First-principles data

TASK predicts that amorphous In-Zn oxide (In:Zn = 1:5) (remark: a learned potential made the glass; not checked against measurements) has an average electron effective mass of 0.258 m0. transition-state theory with Eckart tunneling on ωB97M-V//ωB97X-D3(BJ) predicts that gas-phase H2O activation by Ru(dmbd)(CO)2 to form the oxidative addition product RuH(dmbd)(OH)(CO)2 (dmbd: 2,3-dimethylbutadiene) (remark: this method missed its lab check on rates; part of the path wasn't followed, so the barrier may be higher; may be far slower at low pressure) has a log10 of the reaction efficiency k/k_coll at 100 °C in the high-pressure limit of -17.5, a log10 of the reaction efficiency k/k_coll at 200 °C in the high-pressure limit of -14.8, a log10 of the reaction efficiency k/k_coll at 300 °C in the high-pressure limit of -13.0 and a log10 of the reaction efficiency k/k_coll at 400 °C in the high-pressure limit of -11.7.